Computed values

HfTe₃O₈ [Ia3̄] by r²SCAN -> heat of formation -1.77 eV per atom
CaTa₃Mo₂N₄ [P2₁/m] by GGA-PBE -> heat of formation -0.88 eV per atom
Ra₃SbO [Pm3̄m] by r2SCAN+rVV10 -> heat of formation -1.58 eV per atom
CuNbMoS₄ [Pmm2] by r²SCAN -> heat of formation -0.92 eV per atom
Zn2B3O6 [I-43m] by LDA -> heat of formation -2.36 eV per atom
Ruddlesden-Popper Sr₂FeO₄ by r2SCAN+U -> heat of formation -2.52 eV per atom
Ba2La5Cu12 [R-3m] by r²SCAN -> heat of formation -0.16 eV per atom
sulvanite-type copper vanadium selenide by r2SCAN+rVV10 -> heat of formation -0.55 eV per atom
Rb₂SF₆ [Fm3̄m] by r2SCAN+rVV10 -> heat of formation -2.28 eV per atom
CuAl₆ [Cmcm] by r²SCAN -> heat of formation 0.01 eV per atom
Tl₂ZnF₄ [I4/mmm] by r²SCAN -> heat of formation -2.22 eV per atom
BaGa₂SiTe₆ [C2], no spin by r2SCAN+rVV10 -> heat of formation -0.64 eV per atom
KSiHS [Pnma] by r2SCAN+rVV10 -> heat of formation -0.72 eV per atom
Sr₃AlP₃ [Pnma] by r²SCAN -> heat of formation -1.24 eV per atom
BeAlB₃O₇ [P4̄3m] by r²SCAN -> heat of formation -2.84 eV per atom
LuTeBr [Pmmn] by r2SCAN+D4 -> heat of formation -1.77 eV per atom
Cu₃ZnScS₄ [R3m] by r²SCAN -> heat of formation -0.90 eV per atom
spinel MgRh₂O₄ by r2SCAN+rVV10 -> heat of formation -1.53 eV per atom
Ba₂ZnTeO₆ [Fm3̄m] by r²SCAN -> heat of formation -2.21 eV per atom
BiHgO2Cl [P21/m] by r2SCAN+rVV10 -> heat of formation -1.05 eV per atom
CsAgAu₂S₂ [C2/m] by r2SCAN+rVV10 -> heat of formation -0.52 eV per atom
YCuSe2 [P21/c] by r²SCAN -> heat of formation -1.42 eV per atom
TbRu₂Al₂B [P4/mmm] by r²SCAN -> heat of formation -0.70 eV per atom
bismuth oxytelluride (Bi₂O₂Te) [I4/mmm] by r²SCAN -> heat of formation -0.95 eV per atom
CaYGa₂ [Pmmn] by GGA-PBE -> heat of formation -0.56 eV per atom
RaCuN [P4₂/mmc] by r2SCAN+rVV10 -> heat of formation -0.26 eV per atom
Zr₂AlC [C2/m] by r²SCAN -> heat of formation -0.72 eV per atom
LaTaO₂F₄ [P2₁/m] by r2SCAN+rVV10 -> heat of formation -3.86 eV per atom
Rb₂Zn₅O₆ [P4̄m2] by r2SCAN+rVV10 -> heat of formation -1.51 eV per atom
BaCuTeF [P4/nmm] by r²SCAN -> heat of formation -2.14 eV per atom
BaBeSi [P6₃/mmc] by r2SCAN+rVV10 -> heat of formation -0.24 eV per atom
ordered Mg₀.₅Zn₀.₅Se₀.₅S₀.₅ [P3m1] by r2SCAN+rVV10 -> heat of formation -1.22 eV per atom